DFT results

When ErSCl (space group Pmmn) is calculated with r²SCAN+rVV10 shifted to the HSE06 gap (remark: 4f levels left out), the direct absorption onset at α = 1 μm⁻¹ is 4.48 eV, the theoretical absorption edge offset above Eg is 0.61 eV, the direct absorption onset at α = 10 μm⁻¹ is 4.55 eV, the α_direct at λ = 589 nm is 0.00 per μm and the theoretical maximum power conversion efficiency of a 0.5 μm thick solar cell from direct absorption is 0.0 %. When SrFeOSe (space group Cmc21) is calculated with r²SCAN shifted to the HSE06 gap, the direct absorption onset at α = 1 μm⁻¹ is 2.91 eV, the theoretical absorption edge offset above Eg is 0.17 eV, the direct absorption onset at α = 10 μm⁻¹ is 2.97 eV, the α_direct at λ = 589 nm is 0.00 per μm and the theoretical maximum power conversion efficiency of a 0.5 μm thick solar cell from direct absorption is 5.5 %. When MgFe2O(PO4)2 (space group Pnma) is calculated with r²SCAN+U shifted to the HSE06 gap, the direct absorption onset at α = 1 μm⁻¹ is 3.36 eV, the theoretical absorption edge offset above Eg is 0.07 eV, the direct absorption onset at α = 10 μm⁻¹ is 3.67 eV, the α_direct at λ = 589 nm is 0.00 per μm and the theoretical maximum power conversion efficiency of a 0.5 μm thick solar cell from direct absorption is 1.9 %. We ran r²SCAN+U+rVV10 shifted to the HSE06 gap on CdMnCl4 (cadmium manganese chloride) (space group R-3m) and found that its direct absorption onset at α = 1 μm⁻¹ is 5.53 eV, its theoretical absorption edge offset above Eg is 1.04 eV, its direct absorption onset at α = 10 μm⁻¹ is 6.05 eV, its α_direct at λ = 589 nm is 0.00 per μm and its theoretical maximum power conversion efficiency of a 0.5 μm thick solar cell from direct absorption is 0.0 %.